Computed values

* CeCo12B6 (R-3m): GGA-PBEsol mean linear thermal expansion at 300 K in the full quasi-harmonic approximation by PBEsol 7.1 10⁻⁶/K, share of the positive part of the expansion at 300 K that modes with a negative Grüneisen parameter cancel, by PBEsol 0.0 %
* CaWO4 (No. 88): GGA-PBEsol mean linear thermal expansion at 300 K in the full quasi-harmonic approximation by PBEsol 13.8 10⁻⁶/K, share of the other modes' expansion at 300 K that stiffening modes cancel, by PBEsol 0.0 %, thermal pressure coefficient from 300 to 1000 K by PBEsol 3.36 MPa/K; vs experiment: linear thermal expansion coefficient 14.1 10⁻⁶/K (scheelite, polycrystal, 298 to 1123 K, dilatometry)
* SmTcPO (No. 129): PBEsol, fully quasi-harmonic mean linear thermal expansion at 300 K in the full quasi-harmonic approximation by PBEsol 7.7 10⁻⁶/K
* B2 HoHg: PBEsol, fully quasi-harmonic mean linear thermal expansion at 300 K in the full quasi-harmonic approximation by PBEsol 14.0 10⁻⁶/K
* ThS2 (No. 225): PBEsol, fully quasi-harmonic mean linear thermal expansion at 300 K in the full quasi-harmonic approximation by PBEsol 9.6 10⁻⁶/K
* Tb2NiAsP (No. 194): GGA-PBEsol mean linear thermal expansion at 300 K in the full quasi-harmonic approximation by PBEsol 9.4 10⁻⁶/K, share of the other modes' expansion at 300 K that stiffening modes cancel, by PBEsol 1 %
* LaRhP (No. 194): GGA-PBEsol mean linear thermal expansion at 300 K in the full quasi-harmonic approximation by PBEsol 9.2 10⁻⁶/K, share of the positive part of the expansion at 300 K that modes with a negative Grüneisen parameter cancel, by PBEsol 4 %
* Mg4CuTl5 (No. 83): GGA-PBEsol mean linear thermal expansion at 300 K in the full quasi-harmonic approximation by PBEsol 35.0 10⁻⁶/K, share of the positive part of the expansion at 300 K that modes with a negative Grüneisen parameter cancel, by PBEsol 0.0 %, adiabatic warming under pressure at 300 K by PBEsol 14.1 K/GPa
* ScNb4GaSi3 (P21): GGA-PBEsol mean linear thermal expansion at 300 K in the full quasi-harmonic approximation by PBEsol 7.0 10⁻⁶/K, share of the other modes' expansion at 300 K that stiffening modes cancel, by PBEsol 0.0 %
* ThB2 (No. 191): PBEsol, fully quasi-harmonic mean linear thermal expansion at 300 K in the full quasi-harmonic approximation by PBEsol 6.3 10⁻⁶/K
* NiGa5 (No. 140): GGA-PBEsol mean linear thermal expansion at 300 K in the full quasi-harmonic approximation by PBEsol 21.0 10⁻⁶/K, share of the other modes' expansion at 300 K that stiffening modes cancel, by PBEsol 0.0 %, product of the bulk modulus at 0 K and the squared mean linear expansion at 300 K by PBEsol 30.2 J/(m³ K²)
* LiSi2P3 (Imm2): PBEsol, fully quasi-harmonic mean linear thermal expansion at 300 K in the full quasi-harmonic approximation by PBEsol 4.5 10⁻⁶/K
* Hf5Si3N (P63/mcm): GGA-PBEsol mean linear thermal expansion at 300 K in the full quasi-harmonic approximation by PBEsol 7.7 10⁻⁶/K, share of the other modes' expansion at 300 K that stiffening modes cancel, by PBEsol 0.0 %, mismatch with 8 × 10⁻⁶/K of the mean linear thermal expansion from 300 to 1000 K by PBEsol 0.2 10⁻⁶/K
* skutterudite IrP3: GGA-PBEsol mean linear thermal expansion at 300 K in the full quasi-harmonic approximation by PBEsol 4.5 10⁻⁶/K, share of the other modes' expansion at 300 K that stiffening modes cancel, by PBEsol 0.0 %
* PrPdIn5 (No. 123): GGA-PBEsol mean linear thermal expansion at 300 K in the full quasi-harmonic approximation by PBEsol 16.7 10⁻⁶/K, share of the other modes' expansion at 300 K that stiffening modes cancel, by PBEsol 0.0 %
* LaPd2Ga2 (No. 129): PBEsol, fully quasi-harmonic mean linear thermal expansion at 300 K in the full quasi-harmonic approximation by PBEsol 13.4 10⁻⁶/K